Computed values

When Cu substituting for Al (CuAl) in Ti3Al (trititanium aluminide) (P6_3/mmc) (substituted fraction x = 1/12) is calculated with r²SCAN+rVV10 (remark: doubtful: the moment doesn't fit the electron count, so bands are partly filled on this k-mesh), the net magnetic moment of the simulation cell (spin only) is 2.782 μB and the largest single-site spin moment (m_max) is 0.623 μB.
When Zn substituting for Ga (ZnGa) in ordered AgGa0.5Al0.5O2 (I-4) (substituted fraction x = 1/4) is calculated with LDA, the net magnetic moment of the simulation cell (spin only) is 0.998 μB and the largest single-site spin moment (m_max) is 0.080 μB.
When Pb substituting for Zr (PbZr) in ZrS3 (zirconium trisulfide) (P2_1/m) (substituted fraction x = 1/8) is calculated with TASK, the net magnetic moment of the simulation cell (spin only) is 2 μB and the largest single-site spin moment (m_max) is 0.235 μB.
When Cu substituting for Fe (CuFe) in Ba3 Fe1 O4 (R-3c) (substituted fraction x = 1/4) is calculated with r2SCAN, the net magnetic moment of the simulation cell (spin only) is 13 μB and the largest single-site spin moment (m_max) is 3.223 μB.